Simulation summary

Formula & Space group & Method & Result \\
\hline
AuBaGdSe3 & Cmcm & r²SCAN+rVV10 & main component V_zz of the EFG tensor at Ba 1.20 ×10²¹ V/m²; (V_xx − V_yy)/V_zz at the Ba site 0.00; magnitude of e²qQ/h at the Ba site 6.87 MHz; highest nuclear quadrupole resonance frequency of barium 3.43 MHz; main component V_zz of the EFG tensor at Gd 5.24 ×10²¹ V/m²; (V_xx − V_yy)/V_zz at the Gd site 0.49 \\
I6SbSrTl & P312 & r²SCAN+rVV10 & main component V_zz of the EFG tensor at Sb -0.016 ×10²¹ V/m²; (V_xx − V_yy)/V_zz at the Sb site 0.00; magnitude of e²qQ/h at the Sb site 0.213 MHz; highest nuclear quadrupole resonance frequency of antimony 0.064 MHz; main component V_zz of the EFG tensor at I 39.0 ×10²¹ V/m²; (V_xx − V_yy)/V_zz at the I site 0.46 \\
Ba2RhSn6 & P-3m1 & r2SCAN & main component V_zz of the EFG tensor at Ba 0.95 ×10²¹ V/m²; (V_xx − V_yy)/V_zz at the Ba site 0.00; magnitude of e²qQ/h at the Ba site 5.43 MHz; highest nuclear quadrupole resonance frequency of barium 2.71 MHz; main component V_zz of the EFG tensor at Rh -4.17 ×10²¹ V/m²; (V_xx − V_yy)/V_zz at the Rh site 0.00 \\
Ba2CaF8 & C2/m & r2SCAN & main component V_zz of the EFG tensor at Ba -10.2 ×10²¹ V/m²; (V_xx − V_yy)/V_zz at the Ba site 1; magnitude of e²qQ/h at the Ba site 58.2 MHz; highest nuclear quadrupole resonance frequency of barium 33.5 MHz; main component V_zz of the EFG tensor at Ca -3.57 ×10²¹ V/m²; (V_xx − V_yy)/V_zz at the Ca site 0.32 \\
IO6SrTl & P312 & r2SCAN & main component V_zz of the EFG tensor at Tl 19.0 ×10²¹ V/m²; (V_xx − V_yy)/V_zz at the Tl site 0.00; main component V_zz of the EFG tensor at Sr -2.45 ×10²¹ V/m²; (V_xx − V_yy)/V_zz at the Sr site 0.00; magnitude of e²qQ/h at the Sr site 18.0 MHz; highest nuclear quadrupole resonance frequency of strontium 3.01 MHz \\
InIr2La2 & C2/c & r2SCAN & main component V_zz of the EFG tensor at La 11.3 ×10²¹ V/m²; (V_xx − V_yy)/V_zz at the La site 0.81; magnitude of e²qQ/h at the La site 56.1 MHz; highest nuclear quadrupole resonance frequency of lanthanum 11.2 MHz; main component V_zz of the EFG tensor at In -7.25 ×10²¹ V/m²; (V_xx − V_yy)/V_zz at the In site 0.53 \\
BrClLiNa & P63mc & r²SCAN+rVV10 & main component V_zz of the EFG tensor at Na 0.41 ×10²¹ V/m²; (V_xx − V_yy)/V_zz at the Na site 0.00; magnitude of e²qQ/h at the Na site 1.04 MHz; highest nuclear quadrupole resonance frequency of sodium 0.520 MHz; main component V_zz of the EFG tensor at Li -0.106 ×10²¹ V/m²; (V_xx − V_yy)/V_zz at the Li site 0.00 \\
Ho2Ni2In & Cmmm & r2SCAN & main component V_zz of the EFG tensor at Ni 5.56 ×10²¹ V/m²; (V_xx − V_yy)/V_zz at the Ni site 0.58; magnitude of e²qQ/h at the Ni site 21.8 MHz; highest nuclear quadrupole resonance frequency of nickel 11.5 MHz; main component V_zz of the EFG tensor at In -13.0 ×10²¹ V/m²; (V_xx − V_yy)/V_zz at the In site 0.24 \\
AlAsNi6 & P4/mmm & r2SCAN & main component V_zz of the EFG tensor at Al -0.04 ×10²¹ V/m²; main component V_zz of the EFG tensor at As -1.63 ×10²¹ V/m²; (V_xx − V_yy)/V_zz at the As site 0.00; magnitude of e²qQ/h at the As site 12.3 MHz; highest nuclear quadrupole resonance frequency of arsenic 6.14 MHz \\
Al4Ca2Pt3Zn & P-4m2 & r2SCAN & main component V_zz of the EFG tensor at Ca 1.62 ×10²¹ V/m²; (V_xx − V_yy)/V_zz at the Ca site 0.14; magnitude of e²qQ/h at the Ca site 1.59 MHz; highest nuclear quadrupole resonance frequency of calcium 0.341 MHz; main component V_zz of the EFG tensor at Zn 0.35 ×10²¹ V/m²; (V_xx − V_yy)/V_zz at the Zn site 0.00 \\
C14H16Cl2N2O6 & P-1 & r²SCAN+rVV10 & main component V_zz of the EFG tensor at N -5.91 ×10²¹ V/m²; (V_xx − V_yy)/V_zz at the N site 0.37; magnitude of e²qQ/h at the N site 2.92 MHz; highest nuclear quadrupole resonance frequency of nitrogen 2.46 MHz; main component V_zz of the EFG tensor at Cl 36.8 ×10²¹ V/m²; (V_xx − V_yy)/V_zz at the Cl site 0.14 \\
CaLaTe4Y2 & P2/m & r²SCAN+rVV10 & main component V_zz of the EFG tensor at Ca -0.03 ×10²¹ V/m²; main component V_zz of the EFG tensor at La 0.64 ×10²¹ V/m²; (V_xx − V_yy)/V_zz at the La site 0.06; magnitude of e²qQ/h at the La site 3.17 MHz; highest nuclear quadrupole resonance frequency of lanthanum 0.679 MHz \\